According to r2SCAN+rVV10, B1 CaTe has an electron band mass of 0.36 m₀.

At the r2SCAN+rVV10 level, the potassium copper gold sulfide KCuAu₂S₂ [#12] shows an electron band mass of 0.42 m₀.

According to r2SCAN meta-GGA, Pb5Ge3O11 [P-6] has an electron band mass of 6.20 m₀.

According to r2SCAN+rVV10, C18H10BF2N3 [P-1] has an electron band mass of 3.10 m₀.

According to r2SCAN+rVV10, the neodymium yttrium iodide NdYI₆ [#5] has an electron band mass of 0.86 m₀.

At the r2SCAN+U level, the lithium chromium oxide Li₄CrO₄ [#63] shows an electron band mass of 3.70 m₀.

At the r2SCAN+rVV10 level, BiClF₂ [#63] shows an electron band mass of 0.57 m₀.

At the r2SCAN+rVV10 level, the rubidium silver cadmium bromide Rb₂AgCdBr₅ [#36] shows an electron band mass of 0.39 m₀.

According to r2SCAN+rVV10, C₁₈H₂₈FeN₁₄O₂Se₂ [#2] has an electron band mass of 8.90 m₀.

According to r2SCAN meta-GGA, the rubidium yttrium fluoride Rb₃YF₆ [#225] has an electron band mass of 0.55 m₀.

According to r2SCAN meta-GGA, the barium magnesium copper phosphide Ba₂Mg₂CuP₃ [#194] has an electron band mass of 0.87 m₀.

At the r2SCAN+rVV10 level, RbMgRhCl6 [P312] shows an electron band mass of 9.60 m₀.

At the r2SCAN meta-GGA level, Lu₂Ge₂O₇ [#2] shows an electron band mass of 0.40 m₀.

At the r2SCAN meta-GGA level, TbPaGe2O8 [I-4m2] shows an electron band mass of 35.00 m₀.

At the r2SCAN+U+rVV10 level, the potassium sodium chromium bromide KNa₂CrBr₆ [#146] shows an electron band mass of 12.00 m₀.

At the r2SCAN meta-GGA level, hexagonal LiBH₄ shows an electron band mass of 1.10 m₀.